First-principles data

Compound  Symmetry  Functional  Inversion energy by r2SCAN (negative if inverted) [eV]
Sb3Te2S  P-3m1  r2SCAN with spin-orbit coupling  -0.33